Calculated properties

According to HSE06@PBE, Ge<sub>3</sub>HfN<sub>8</sub>Si<sub>2</sub> in Pm has a calculated E<sub>g</sub> of 3.59 eV.

According to DFT-PBE, In2AlAs3 in P3m1 (remark: doubtful: the gap is so narrow that the bands may be crossed or inverted) has a calculated E<sub>g</sub> of 0.05 eV.

At the DFT-HSE06 level, a sheet of Li4OI2 (+0.75% biaxial strain in its plane) shows a calculated E<sub>g</sub> of 5.39 eV.

According to DFT (LDA), demicheleite-(Br) (bismuth sulfide bromide) in Pnma has a calculated E<sub>g</sub> of 1.73 eV. Experimentally, it has a band gap of 1.88 eV (SbSI type).

At the PBEsol+D3(BJ) level, SnC in P63mc shows a calculated E<sub>g</sub> of 1.00 eV.

At the DFT (LDA) level, B2 TaRu in Pm-3m shows a calculated E<sub>g</sub> of 0.00 eV.

According to DFT (LDA), Cd2Zn3S3Se2 in R3m (+1.5% uniaxial strain along [0001]) has a calculated E<sub>g</sub> of 1.25 eV.

According to WC, Fe<sub>6</sub>GePt in P4/mmm (-2.4% uniaxial strain along [001], other dimensions held) has a calculated E<sub>g</sub> of 0.00 eV.